compound  functional  remark  result
Hf substituting for S in free-standing monolayer 1T-HfS₂  rev-vdW-DF2  a further charge may be stable  preferred charge state when the Fermi level lies at the middle of the band gap 1 e
single Pd atom adsorbed on a suspended h-BN monolayer  dielectric-dependent range-separated hybrid r2SCAN  -  preferred charge state when the Fermi level lies at the middle of the band gap 0.00 e; most positive thermodynamically stable charge 1 e; lower end of the range of stable charges -1 e
an adatom of Sn on free-standing monolayer 2H-WSe2  dielectric-dependent range-separated hybrid r2SCAN  -  preferred charge state when the Fermi level lies at the middle of the band gap 0.00 e; most positive thermodynamically stable charge 1 e; lower end of the range of stable charges 0.00 e
Si interstitial impurity inside a free-standing trigonal-prismatic (2H) MoTe₂ monolayer  rev-vdW-DF2  -  preferred charge state when the Fermi level lies at the middle of the band gap 0.00 e